First-principles data

formula & space group & system & method & result \\
\hline
MoWGe2Si2 & Cm, No. 8 & +2% (001) biaxial strain & PET-OMat-S (machine-learned potential) & mean atomic volume 15.0 Å^3/atom \\
Cd4SeTe3 & P3m1, No. 156 & +1% (0001) biaxial strain & HSE06@PBE & calculated energy band gap 1.04 eV \\
TiHfPb2O6 & Pmm2, No. 25 & - & DFT-PBEsol & lowest zone-centre optic mode frequency (negative when imaginary) -45.80 cm-1; average electronic part of the relative permittivity 6.581; polarization-averaged long-wavelength refractive index 2.565 \\
orthorhombic ZnSiN2 & Pna21 & +1% uniaxial strain along [100] & optB88-vdW & effective mass of electrons 0.33 m₀ \\
HfW3Se5Te3 & Pm, No. 6 & - & DFT-HSE06 & calculated energy band gap 0.00 eV \\
Zn3S2Se & P3m1, No. 156 & - & DFT-PBE & calculated energy band gap 1.62 eV \\
Lu4Ti3O12 & R-3 & - & SevenNet-0+D3(BJ) (machine-learned potential) & bulk modulus 156 GPa \\
CdCl2-type CoCl2 & - & [11-20] axis strained by +1.6%, remaining dimensions unchanged & rVV10 & lowest zone-centre optic mode frequency (negative when imaginary) 148.7 cm-1 \\
Co5Pd3Si8 & Cm, No. 8 & - & DFT-PBE & mean atomic volume 13.0 Å^3/atom \\
MoWTe4 & - & 2D sheet, biaxially strained in plane by -1.5% & DFT-PBEsol & elastic strain energy 7.346 meV atom⁻¹; average in-plane stress (tensile positive) -2.095 N/m \\
CuLaS2 & P2_1/c, No. 14 & - & DFT-PBE & effective mass of electrons 0.50 m₀ \\
ReMoW2Se8 & P3m1, No. 156 & - & r2SCAN+rVV10 & DOS near E_F (about ±0.4 eV) 0.186 states/eV per atom; near-E_F spin polarization 53.40 %; maximum atom-resolved spin moment 0.851 μ_B \\